Simulation summary

Ni2InSn (space group Pmm2) was studied in DFT (PBE), where its ΔE$_{f}$ equals -0.2 eV atom⁻¹.
Cu2CrF6 (space group P42/mnm) was studied in DFT (r2SCAN), where its magnetization M equals 0.4 μB per atom.
Within DFT (PBE), ordered Sn$_{0.6}$Ge$_{0.4}$ (space group P4/mbm, No. 127) (remark: doubtful) is found to have a density of electronic states g(E) within roughly 0.2 eV on either side of the Fermi level of 0.520 states/eV per atom.
TaSTe (space group P$\bar{6}$m2, No. 187) was studied in PBE+D3(BJ), where its density of electronic states g(E) within roughly 0.2 eV on either side of the Fermi level equals 1.105 states/eV per atom.
In4NPSb2 (space group R3m) was studied in LAK (remark: doubtful: it includes the strain energy of another functional's geometry), where its ΔE$_{f}$ equals 0.0 eV atom⁻¹.
Within DFT (PBEsol), ThAl$_{4}$C$_{4}$ (space group I4/m, No. 87) is found to have a ΔE$_{f}$ of -0.2 eV atom⁻¹.
Within DFT-LDA, TaZrTe$_{4}$ (space group P2/m, No. 10) (same cell size and shape as TaPtTe$_{4}$) is found to have a density of electronic states g(E) within roughly 0.2 eV on either side of the Fermi level of 0.640 states/eV per atom.
Within SevenNet-l3i5 (machine-learned potential), NaBaZrBiO$_{6}$ (space group F$\bar{4}$3m, No. 216) is found to have an average volume per atom of 15 Å³ per atom.
Within PET-OMat-S (machine-learned potential), Mn2SnSi (space group P-6m2) is found to have an average volume per atom of 16 Å³ per atom.
Within DFT (PBEsol), CuNi7 (space group Fm-3m) is found to have a ΔE$_{f}$ of 0.0 eV atom⁻¹.
orthorhombic ZnGeN2 (space group Pna21) (+1.5% biaxial strain in the (001) plane) was studied in DFT-LDA, where its conduction-band effective mass equals 0.19 m_0.
InGaN2 (space group P-4m2) (-0.5% biaxial strain in the (001) plane) was studied in GFN1-xTB (tight binding), where its average volume per atom equals 15 Å³ per atom.